Computed values

DFT-LDA gives Cu2CdGeTe4 in I-42m a V/N of 27.3 Å³ per atom. PET-OMat-S (machine-learned potential) predicts that M'-type GdTaO4 (+2% biaxial strain in the (001) plane, other dimensions held) has an E(ε) − E(0) of 8.898 meV atom⁻¹ and a mean in-plane stress (negative in compression) of 5.174 GPa. HSE predicts that CrCu3 in Pm-3m (remark: not the ground state) has a min. optical phonon freq. at Γ (imag. as negative) of 145.8 cm-1. r²SCAN predicts that ZnTe in P6422 (+6.75% shear strain between [0001] and [1-100]) has a calculated lowest direct band-gap energy E_dir of 0.951 eV. In the lab, unstrained ZnTe (cubic, F-43m) shows a band gap of 2.26 eV (300 K). ωB97X gives Cd2HgZn3S6 in P3m1 a calculated lowest direct band-gap energy E_dir of 6.447 eV. PET-OMat-S (machine-learned potential) gives TiPtCu4 in F-43m (+1.5% shear strain between [110] and [001]) an E(ε) − E(0) of 0.549 meV atom⁻¹ and a shear stress σs of 0.899 GPa. GGA-PBEsol predicts that In in P63/mmc (started as P63/mmc) (remark: doubtful: the k-mesh, or the interpolation on it, may be too coarse) has an electronic DOS in a window of about ±0.2 eV centered on the Fermi energy of 0.456 states/eV per atom. GGA-PBEsol predicts that NaLiH4O2BrI in Pm (at 8 GPa) has a V/N of 12.1 Å³ per atom. DD-RSH-CAM predicts that AlB2N3 in Imm2 has a calculated band gap Eg of 5.32 eV. WC gives CoCu4Sn in F-43m (remark: not the ground state; doubtful: it includes the strain energy of another functional's geometry) a formation energy per atom of 0.17 eV/atom. r²SCAN gives MgTiCu4 in Cmmm (on the lattice of MgTiAu4) (remark: without LO-TO splitting) a highest-frequency Γ mode without LO–TO splitting of 215 cm-1. GGA-PBEsol predicts that NaLi3B2F10 in C2/m has an ε∞ (isotropic average) of 1.852 and a n_avg (long-wavelength limit, mean over directions) of 1.361.